CrAsSiO (space group Pmma) by r2SCAN (remark: doubtful: it includes the strain energy of another functional's geometry) => ΔEf -0.56 eV per atom